First-principles data

r2SCAN+rVV10 predicts that BeGeSb₂ in I4̄2d has a cell volume per atom of 25 Å³ per atom.
r²SCAN gives PbZr2O6 in Pbca a cell volume per atom of 12 Å³ per atom.
r2SCAN+rVV10 gives Zn₂GeTe₄ in I4̄ a cell volume per atom of 30 Å³ per atom.
r²SCAN predicts that Ca₂Tl₃InN in R3m has a cell volume per atom of 25 Å³ per atom.
HSE06+D3 gives K₂SeS₄ in C2 a cell volume per atom of 30 Å³ per atom.
r²SCAN predicts that MgScHf3TiTa2N10 in Cm has a cell volume per atom of 11 Å³ per atom.
r²SCAN predicts that Zr₂Cu₂Zn₁₅ in R3̄m has a cell volume per atom of 14 Å³ per atom.
r²SCAN predicts that Pd2Pt2Be3 in I4/mmm has a cell volume per atom of 12 Å³ per atom.